Simulation summary

## C2Cl4F2 [Pnma, #62], element: C
BSE on r2SCAN results
depth of the C K edge's first peak under the conduction band by the Bethe-Salpeter equation: 4.4 eV
linear dichroism of the C K edge: 18.70 Mb